First-principles data

compound; space group; theory; enthalpy of formation [eV atom⁻¹]
LaAs2; P21/c; r2SCAN+rVV10; -1.3